Calculated properties

orthorhombic GaAlNb₂Zr₂ (Cmcm, no. 63) | DFT (LDA) (remark: doubtful: it includes the strain energy of another functional's geometry) | mixing enthalpy with respect to I4/mmm ZrNbGa and I4/mmm ZrNbAl: 2.365 meV per atom